ZrO2 (Pca2₁) doped with Ce at 6.25% of the cation sublattice, (001) film, -1% biaxial strain, Zr30Ce2O64 SQS cell, single domain, axis 1 = long axis, axis 3 ∥ P (fluorite reference) by r2SCAN+rVV10 (remark: not checked against measurements) → out-of-plane d33,f of a substrate-clamped film -3.80 pm/V
ferroelectric Pca21-phase HfO2 with uncompensated V_O (1.56% of O sites), epitaxial (001) film, 0% in-plane biaxial strain, Hf32O63 supercell, single domain, 1 = long axis, 3 = direction of P with fluorite as reference by r²SCAN (remark: not checked against measurements) → out-of-plane d33,f of a substrate-clamped film -3.49 pm/V
barium-doped ZrO2 in the polar Pca2_1 phase, Ba on 3.12% of cation sites with compensating V_O on 1.56% of O sites, (111) film, 0% biaxial strain, Zr31BaO63 SQS cell, single domain, axis 1 = long axis, axis 3 ∥ P (fluorite reference) by r2SCAN+rVV10 (remark: not checked against measurements) → out-of-plane d33,f of a substrate-clamped film -2.90 pm/V
wz-AlN:Zn,Zr with 16.7% Zn and 16.7% Zr as percentages of all cation sites, (0001) film, -2% biaxial strain, one Al32Zn8Zr8N48 SQS, single-domain by DFT-LDA (remark: the same calculation in r2SCAN+rVV10 missed its lab check) → out-of-plane d33,f of a substrate-clamped film 5.72 pm/V
polar orthorhombic (Pca21) HfO2 with Ti on 6.25% of the cation sites, (111) film at 0% biaxial strain, one quasi-random Hf30Ti2O64 cell, single domain, axis 1 the long one and 3 along the polarization as counted from fluorite by r2SCAN+rVV10 (remark: not checked against measurements) → out-of-plane d33,f of a substrate-clamped film -1.44 pm/V
wurtzite ZnO doped with 8.33% Ca on the cation sites, (0001) film, 0% biaxial strain, one Zn44Ca4O48 SQS, single-domain by r2SCAN+rVV10 (remark: this method missed its lab check) → out-of-plane d33,f of a substrate-clamped film 8.12 pm/V
gadolinium-doped HfO2 in the polar Pca2_1 phase, Gd on 12.5% of cation sites with compensating V_O on 3.12% of O sites, (001) film, -2% biaxial strain, Hf28Gd4O62 SQS cell, single domain, axis 1 = long axis, axis 3 ∥ P (fluorite reference) by r²SCAN (remark: not checked against measurements; functionals disagree widely) → out-of-plane d33,f of a substrate-clamped film -0.63 pm/V
wurtzite GaN doped with 33.3% La on the cation sites, (0001) film, +1% biaxial strain, one Ga32La16N48 SQS, single-domain by DFT-LDA (remark: the same calculation in r2SCAN+rVV10 missed its lab check) → out-of-plane d33,f of a substrate-clamped film 7.77 pm/V